DFT results

ordered Mg₀.₅Cd₀.₅PbP₂ [No. 82]
functional: DFT (r2SCAN)
calculated lowest direct bandgap: 0.309 eV

SiGe [R-3m], +0.75% biaxial strain in the (0001) plane
functional: B1WC
calculated lowest direct bandgap: 1.180 eV

ScAlN2 [R-3m], +6.75% shear strain between [1-100] and [11-20]
functional: LMBJ
calculated lowest direct bandgap: 3.242 eV

LiLuTe2 [P3m1]
functional: hybrid DFT (HSE06)
calculated lowest direct bandgap: 3.134 eV
direction-averaged hole mass mh (harmonic mean): 0.325 m_e